According to ωB97M-V/SMD//B3LYP-D4, the attack of HF(aq) that breaks the Si–N bond of Si(NH2)3-NH2 (a cluster representing silicon nitride) (no further explicit waters, etchant at 1 mol/L, associative path) (remark: this method missed its lab check; ωB97M-V's Si-N barriers are far below those from measured etch rates) has an electronic part (gas phase) of the Gibbs activation barrier at 25 °C of 53.4 kJ mol⁻¹, a continuum solvation correction ΔΔG_solv to the free-energy barrier at 25 °C of -33.5 kJ mol⁻¹, a zero-point component ΔE_ZPE of the Gibbs activation energy at 25 °C of 9.9 kJ mol⁻¹, a thermal enthalpy term in the activation free energy at 25 °C of -1.4 kJ mol⁻¹ and an entropy term (-TΔS) of the free energy barrier at 25 °C of 3.7 kJ mol⁻¹.
At the ωB97M-V/SMD//B3LYP-D4 level, aqueous-phase OH⁻ attack cleaving the Ti–N linkage of the TiF3-NHTi(OH)3 cluster representing an oxidized titanium nitride surface (hydrolytic pathway, 1 M etchant, 3 added explicit waters) (remark: this method missed its lab check; rough, as its top isn't a saddle; the metal has fewer neighbors than in many solids, so may react far more easily than its film; the metal may hold too few waters; ωB97M-V's barriers on metals are below measured ones; forms with a further bridge, which can be much lower, were left out) shows an electronic part (gas phase) of the Gibbs activation barrier at 25 °C of -46.0 kJ mol⁻¹, a continuum solvation correction ΔΔG_solv to the free-energy barrier at 25 °C of 79.7 kJ mol⁻¹, a zero-point component ΔE_ZPE of the Gibbs activation energy at 25 °C of -5.0 kJ mol⁻¹, a thermal enthalpy term in the activation free energy at 25 °C of -0.4 kJ mol⁻¹ and an entropy term (-TΔS) of the free energy barrier at 25 °C of -1.6 kJ mol⁻¹.
According to ωB97M-V/SMD//B3LYP-D4, the aqueous cleavage of the Zr-O bond of Zr(OH)3-OZr(OH)3 (a cluster model of ZrO2) by HF2⁻ (4 further explicit waters, etchant at 1 mol/L, a path on which the metal first binds the new group) (remark: this method missed its lab check; the metal has fewer neighbors than in many solids, so may react far more easily than its film; the metal may hold too few waters; ωB97M-V's barriers on metals are below measured ones; forms with a further bridge, which can be much lower, were left out) has an electronic part (gas phase) of the Gibbs activation barrier at 25 °C of 72.1 kJ mol⁻¹, a continuum solvation correction ΔΔG_solv to the free-energy barrier at 25 °C of -16.0 kJ mol⁻¹, a zero-point component ΔE_ZPE of the Gibbs activation energy at 25 °C of -1.4 kJ mol⁻¹, a thermal enthalpy term in the activation free energy at 25 °C of -3.3 kJ mol⁻¹ and an entropy term (-TΔS) of the free energy barrier at 25 °C of 6.1 kJ mol⁻¹.
At the ωB97M-V/SMD//B3LYP-D4 level, H3O⁺-assisted hydrolysis of Al(OH)2(H2O)–PH2 (a cluster mimicking AlP) at the Al–P bond in water (hydrolytic pathway, 1 M etchant, 3 added explicit waters) (remark: this method missed its lab check; the metal has fewer neighbors than in many solids, so may react far more easily than its film; the metal may hold too few waters; ωB97M-V's barriers on metals are below measured ones) shows an electronic part (gas phase) of the Gibbs activation barrier at 25 °C of 50.4 kJ mol⁻¹, a continuum solvation correction ΔΔG_solv to the free-energy barrier at 25 °C of -1.4 kJ mol⁻¹, a zero-point component ΔE_ZPE of the Gibbs activation energy at 25 °C of -10.0 kJ mol⁻¹, a thermal enthalpy term in the activation free energy at 25 °C of -1.5 kJ mol⁻¹ and an entropy term (-TΔS) of the free energy barrier at 25 °C of 3.4 kJ mol⁻¹.
According to ωB97M-V/SMD//B3LYP-D4, the aqueous cleavage of the Ge-O bond of Ge(GeH3)3-OGeH3 (a cluster model of germanium's native oxide) by F⁻ (3 further explicit waters, etchant at 1 mol/L, associative path) (remark: this method missed its lab check; rough, as its top isn't a saddle) has an electronic part (gas phase) of the Gibbs activation barrier at 25 °C of -51.7 kJ mol⁻¹, a continuum solvation correction ΔΔG_solv to the free-energy barrier at 25 °C of 65.6 kJ mol⁻¹, a zero-point component ΔE_ZPE of the Gibbs activation energy at 25 °C of 7.8 kJ mol⁻¹, a thermal enthalpy term in the activation free energy at 25 °C of -4.1 kJ mol⁻¹ and an entropy term (-TΔS) of the free energy barrier at 25 °C of 66.6 kJ mol⁻¹.
At the ωB97M-V/SMD//B3LYP-D4 level, the aqueous oxidation of the Si-H bond of SiH(SiH3)2-H (a cluster model of silicon) by H2O2 (1 further explicit water, etchant at 1 mol/L, multistep oxidation) (remark: this method missed its lab check) shows an electronic part (gas phase) of the Gibbs activation barrier at 25 °C of 152.2 kJ mol⁻¹, a continuum solvation correction ΔΔG_solv to the free-energy barrier at 25 °C of -40.0 kJ mol⁻¹, a zero-point component ΔE_ZPE of the Gibbs activation energy at 25 °C of -1.8 kJ mol⁻¹, a thermal enthalpy term in the activation free energy at 25 °C of 0.2 kJ mol⁻¹ and an entropy term (-TΔS) of the free energy barrier at 25 °C of 44.0 kJ mol⁻¹.
According to ωB97M-V/SMD//B3LYP-D4, the solution-phase Si-Si bond oxidation of SiH2(SiH3)-SiH3 (Si cluster model, oxidizer: H2SO5, solvent: water) (extra explicit H2O: 3, etchant: 1 M and preassociated, oxidation: single-step) (remark: this method missed its lab check) has an electronic part (gas phase) of the Gibbs activation barrier at 25 °C of 195.4 kJ mol⁻¹, a continuum solvation correction ΔΔG_solv to the free-energy barrier at 25 °C of -107.9 kJ mol⁻¹, a zero-point component ΔE_ZPE of the Gibbs activation energy at 25 °C of -4.7 kJ mol⁻¹, a thermal enthalpy term in the activation free energy at 25 °C of 0.2 kJ mol⁻¹ and an entropy term (-TΔS) of the free energy barrier at 25 °C of 51.3 kJ mol⁻¹.
According to ωB97M-V/SMD//B3LYP-D4, the aqueous reaction Si(OH)3-OH + H3PO4 (Si-O bond cleavage) (extra explicit waters: 4, etchant: 1 M, mechanism: associative) (remark: this method missed its lab check) has an electronic part (gas phase) of the Gibbs activation barrier at 25 °C of -49.7 kJ mol⁻¹, a continuum solvation correction ΔΔG_solv to the free-energy barrier at 25 °C of 55.0 kJ mol⁻¹, a zero-point component ΔE_ZPE of the Gibbs activation energy at 25 °C of 6.0 kJ mol⁻¹, a thermal enthalpy term in the activation free energy at 25 °C of -4.7 kJ mol⁻¹ and an entropy term (-TΔS) of the free energy barrier at 25 °C of 60.9 kJ mol⁻¹.